At the r²SCAN level, Feᵢ in MgAl₂O₄ spinel [No. 227] (remark: a lower state may be missing) shows an unpaired-spin count for q = +3 of 5, an unpaired-spin count for q = +2 of 4, an unpaired-spin count for q = +1 of 3, an unpaired-spin count for q = 0 of 2, an unpaired-spin count for q = -1 of 1 and a μ_Fe in the PAW sphere at defect charge state q = +3 of 4.08 Bohr magnetons. According to rev-vdW-DF2, the dissociation SiCl₄* → SiCl₃* + Cl* on the mixed Ru/Si-terminated RuSi(110) surface (CsCl structure) precovered with 3.1 PF₃ per nm² (0.97 nm² cell) (remark: this method missed its lab check on clean surfaces' barriers; DFT didn't follow the whole path; the clean surface's value is doubtful) has a ΔΔE_TS (covered − clean, each vs. gas phase) of 0.30 eV. At the HSE06 level, Ti on Hf's site next to a vacancy of Si in HfSiO4 [I41/amd] (charge -3, spin 1/2, about Cs symmetry, nucleus: Si with 4 O at 1.62 to 1.63 Å, 3.72 Å from the atom with the most spin) shows a net unpaired spin inside the atomic Voronoi polyhedron of 0.010 electrons, a l = 0 projected spin population in the atom's PAW sphere of 0.003 electrons, a p-projected spin magnetization within the atom's PAW sphere of 0.007 electrons and a N_d↑ − N_d↓ in the atom's PAW sphere of 0.003 electrons. At the r2SCAN on r2SCAN+rVV10 geometries level, a surface O atom (bonded to 2 Hf, and to Mo of the adsorbate; 0.1 Å below the adsorbate-free surface's top heavy atom) beside intact adsorbed MoF6 on aminated monoclinic HfO2(001), with 3.8 bridging NH2 and 3.8 bridging OH per nm² (coverage 0.95 per nm²) (remark: the surface is metastable, as it has a lower form; at best metastable, as a reacted form is lower) shows a Bader atomic charge q(O) in the electronic ground state of -1.12 e. According to r²SCAN, a Ga atom (neighbours O at 1.84, 1.85 and 1.85 Å; H at 1.56 Å; nearest metal Ga at 2.96 Å; 1.56 Å from the defect) at interstitial H (charge -1; as H on metal; nearest metals Ga at 1.6 Å, Zn at 1.8 Å, Ga at 3.1 Å, In at 3.2 Å and Ga at 3.3 Å) in amorphous 1:3:2 indium-gallium-zinc oxide (remark: such values missed their lab check; a learned potential made the glass; usually not the lowest form at this charge; the sign means little, as η is near 1) has a NQCC C_Q for Ga-71 of 22.2 MHz and an electric field gradient asymmetry parameter of 0.92. At the PBEsol on HSE06 geometries level, the Ge_C–Mg_C pair in diamond (C) (charge +1, spin 1/2, about Cs symmetry, nucleus: C with 3 C at 1.47 to 1.64 Å, 1 Mg at 1.83 Å and 1 Ge at 2.35 Å, 3.01 Å from the atom with the most spin, mean of 2 alike) shows an isotropic HFCC for ¹³C of 6.07 MHz, a b(¹³C) (where A∥ = a + 2b) of 5.27 MHz and a net unpaired spin inside the atomic Voronoi polyhedron of 0.042 electrons. At the DD-PBE0 on HSE06 geometries level, B on Al's site next to interstitial N in wurtzite AlN [P63mc] (charge +1, spin 1, about Cs symmetry, nucleus: Al with 4 N at 1.84 to 2.02 Å, 2.02 Å from the atom with the most spin) (remark: the ground state is unsure; the isotropic part lacks core polarization) shows an isotropic component of the aluminum-27 hyperfine interaction of 2.86 MHz and a ²⁷Al anisotropic hyperfine constant b (A∥ = a + 2b) of 2.23 MHz. At the r2SCAN on HSE06 geometries level, Ni_Mg in B1 MgO (charge +1, spin 1/2, about D4h symmetry, nucleus: O with 1 Ni at 1.95 Å and 5 Mg at 2.11 to 2.31 Å, 1.95 Å from the atom with the most spin, mean of 4 alike) shows an oxygen-17 quadrupole coupling constant (QCC) of -5.67 MHz and a net unpaired spin inside the atomic Voronoi polyhedron of -0.022 electrons. According to rev-vdW-DF2, an ordered monolayer of C6H6O (R-OH → RO* + H*, R = phenyl, H* on a surface anion) on clean β-Ga₂O₃ (010) surface (2.91 molecules per nm², 2 per cell) (remark: this kind of calculation missed its lab check; such changes were mostly too negative) has a coating-induced work function change Δφ from the vacuum level shift under flat-band conditions of -1.00 eV. According to r²SCAN, an O atom (bonded to 1 Ga and 2 Zn; 3.81 Å from the defect) at interstitial H (charge -1; as H on metal; nearest metals Zn at 1.6 Å, Zn at 1.7 Å, Ga at 2.5 Å, Zn at 2.9 Å and Zn at 2.9 Å) in Ga-Zn-O in the amorphous phase (Ga:Zn at. ratio 1:2) (remark: not checked against measurements; a learned potential made the glass; usually not the lowest form at this charge; includes a lasting rearrangement of the glass; without the cell's charged background, about 0.2 eV higher per unit of positive charge; with the core hole its sign may differ) has an O 1s XPS binding energy shift (initial-state approximation) referenced to the mean of all O sites in the defect-free film of 0.04 eV and an initial-state O 1s core-level shift (CLS) from the same atom's binding energy in the pristine structure of -0.17 eV. According to RPBE on rescaled r2SCAN geometries, the Zn_Cu–Cl_Cu defect pair in cubic Cu [No. 225] (108-site supercell, 3.60 Å apart, on lattice sites 3.57 Å apart, sharing 4 host neighbours) (remark: the same calculation in r2SCAN missed its lab check on indium's pairs in Cu and Ag) has a binding energy of the complex (positive if association is favoured) of 0.016 eV. According to rev-vdW-DF2, the band of the La-O stretch of O bonded to Hf and three La (mixed with the La-O stretch of OH bonded to three La; the lower in wavenumber of 2 such; one mode per cell) at the reacting site after the step O-H* + O-HfCl3* → (O)2HfCl2* + HCl (earlier: HfCl4 binds at O-H and loses Cl as HCl) on hydroxylated hexagonal La2O3(0001), with 10.0 OH per nm² (1.2 nm² cell) (remark: one of several forms of this termination; the product may have lower forms) has an average length of the stretching bonds of 2.597 Å.